Calculated properties

Crystal	Space group	Method	Mass that the first step gives off as Se [%]
LiSr$_4$AsSe$_3$	P3m1, #156	r2SCAN	35.4
ZrSbSe$_2$	P$\bar{3}$m1, #164	r2SCAN+rVV10	21.3
ScInSe$_2$	R$\bar{3}$m, #166	r2SCAN+rVV10	12.4
Ba$_2$LaInSe$_5$	Cmc2$_1$, #36	r2SCAN+rVV10	5.1
NaScSe$_2$	Cmmm, #65	r2SCAN	17.5
LuAgSe$_2$	P2$_1$2$_1$2$_1$, #19	r2SCAN	9.0